Computed values

V2PdAuS4 in P312 / DFT (r2SCAN) / density of states within about 0.4 eV of the Fermi energy: 0.459 states/eV per atom / energy relative to the ordered P-3m1 structure: 3.513 meV/atom
La3Ni2N6 in I4/mmm, at 6 GPa / DFT (PBEsol) (remark: doubtful: the average over energy may be far from the value at the Fermi level itself, and can even change the other way) / density of states within about 0.4 eV of the Fermi energy: 0.648 states/eV per atom
Cu2SnSeTe2 in Cmc21, no. 36, in the Cu2GeSeTe2 lattice / DFT (LDA) / density of states within about 0.4 eV of the Fermi energy: 0.299 states/eV per atom
W3GaC2 in P63/mmc, no. 194, (0001) biaxial strain, ε∥ = -2.4%, ε⊥ = 0 / DFT (PBEsol) / density of states within about 0.4 eV of the Fermi energy: 0.598 states/eV per atom / E_strain: 29.71 meV/atom / mean in-plane stress σ∥ (positive = tensile): -16.39 GPa
Pt5Se9Te in Cm, no. 8 / r²SCAN+D3(BJ) / density of states within about 0.4 eV of the Fermi energy: 0.250 states/eV per atom
Nb2MoReSe8 in P3m1, no. 156 / hybrid DFT (HSE06) / density of states within about 0.4 eV of the Fermi energy: 0.424 states/eV per atom
Sn4S5Te3 in P3m1, -2% uniaxial strain along [1-100] / HSE06+D3(BJ) / density of states within about 0.4 eV of the Fermi energy: 0.182 states/eV per atom
Y6Ru4ZnCd in P4/mmm, no. 123, P = 3 GPa / DFT (PBEsol) / density of states within about 0.4 eV of the Fermi energy: 0.607 states/eV per atom
PtCuO4 in I41md, no. 109 / DFT (LDA) / density of states within about 0.4 eV of the Fermi energy: 0.765 states/eV per atom / maximum local spin moment: 0.011 μ_B
Mo2CoPtAl8 in R3, no. 146, (10-10)-plane biaxial strain: -4.5% / vdW-DF-cx / density of states within about 0.4 eV of the Fermi energy: 0.391 states/eV per atom
SrCaIrAuIn4 in P1, +2% biaxial strain in the (001) plane, other dimensions held / HSE12 / density of states within about 0.4 eV of the Fermi energy: 0.365 states/eV per atom
TaTiW2 in P42/mmc / DFT (r2SCAN) / density of states within about 0.4 eV of the Fermi energy: 1.145 states/eV per atom / energy relative to the ordered Fm-3m structure: 10.34 meV/atom